Crystal & System & Method & Remark & Result \\
\hline
bare α-Al2O3(0001) & surface Al atom (bonded to 3 O, and to N of the adsorbate; 0.3 Å above the adsorbate-free surface's top heavy atom; one of 2 alike) beside reacted ZrCp(NMe2)3 (split into C6H18N3Zr (on Al and O) and C5H5 (on Al)), coverage 0.73 per nm² & PBEsol ΔSCF on r2SCAN+rVV10 geometries & its lab check passed, but had no case like this; its calibration, in a metal, may not carry over; other products may be lower & aluminum 2p3/2 ionisation energy referred to the adsorbate-free surface's vacuum level after calibration against a single measured line 78.06 eV \\
bare Al(111) & surface Al atom (bonded to 9 Al, and to O of the adsorbate; 0.2 Å above the adsorbate-free surface's top heavy atom; one of 3 alike) beside intact adsorbed O3, coverage 0.91 per nm² & r2SCAN ΔSCF on r2SCAN+rVV10 geometries & its lab check passed, but had no case like this; at best metastable, as a reacted form is lower & Al 2p3/2 binding energy (referenced to the Fermi level, calibrated to one measured line) 72.82 eV; ΔE$_B$(Al 2p3/2) relative to the substrate line 0.17 eV; initial-state component of the Al 2p3/2 binding energy shift with respect to the substrate line 0.04 eV; Al 2p3/2 core-level shift from the substrate line (final-state part only) 0.13 eV \\